ωB97X-D3(BJ) gives the gas-phase abstraction B(CH3)3 + NH2 → B(CH2)(CH3)2 + NH3 a bond length r(C–H) (reactant 1, reacting bond) of 1.11 angstrom, a Mayer bond index for the C-H bond that reacts in the first reactant of 0.91 and a C Hirshfeld charge (reaction site, first reactant) of -0.22 e. ωB97X-D3(BJ) predicts that the reactant complex of the gas-phase abstraction Ta(CH3O)5 + OH → Ta(CH3O)4(HCHO) + H2O (doublet) has a r(C–H) of the scissile bond of 1.10 angstrom, a Mayer bond index of the C-H bond that the reaction cleaves of 0.95, an O–H distance (bond formed in the reaction) of 2.41 angstrom and a Mayer bond order of the O–H bond formed in the reaction of 0.02. ωB97X-D3(BJ) gives the gas-phase abstraction Cu(P(CH3)3)(acac) + NH2 → Cu(CH3C(O)CHC(CH2)O)(P(CH3)3) + NH3 (acac: acetylacetonate) a bond length r(C–H) (reactant 1, reacting bond) of 1.10 angstrom, a Mayer bond index for the C-H bond that reacts in the first reactant of 0.96, a Hirshfeld charge of Cu in the first reactant of 0.29 e and a C Hirshfeld charge (reaction site, first reactant) of -0.12 e.